First-principles data

formula & space group & method & calculated direct gap E$_g$^dir [eV] \\
\hline
BaPbTi2O6 & Pmm2 & hybrid DFT (HSE06) & 3.63 \\
YAuTe & F$\bar{4}$3m & r2SCAN+rVV10 & 1.04 \\
MgSnI4 & P-3m1 & hybrid DFT (HSE06) & 2.79 \\
BaUO$_4$ & P2$_1$/c & hybrid DFT (HSE06) & 3.92 \\